Calculated properties

AlN(000-1) covered with H, neutral Sb atom on N's site, H on 75% of the outermost-layer atoms, 1.00 nm² cell; rev-vdW-DF2//r2SCAN+rVV10 (remark: r2SCAN+rVV10 missed its lab check; includes a rearrangement of the surface); segregation energy from the fifth atomic layer to the top atomic layer (a covered site) (negative if favourable): -3.93 eV; segregation energy from the fifth atomic layer to the top atomic layer (a threefold site) (negative if favourable): -5.32 eV; segregation energy from the fifth to the third atomic layer, negative if favorable: -0.37 eV